According to DFT-r2SCAN, Pd on Si's site in TiSi [Pnma] has a Pd Bader charge of -1.68 e, a μ(Pd) of 0 Bohr magnetons, a defect relaxation volume of 6.3 Å³, a shortest Pd-Si interatomic distance of 2.37 Å and a shortest Pd-Ti interatomic distance of 2.63 Å.